Calculated properties

We ran r²SCAN+rVV10 on bulk Hf0.5Zr0.5O2 (orthorhombic, Pca2_1, No. 29) (ordered alloy, at +1% biaxial strain in its (111) plane) (remark: not checked against measurements) and found that its spontaneous polarization normal to (111) (counted from cubic fluorite) is 29.9 μC/cm².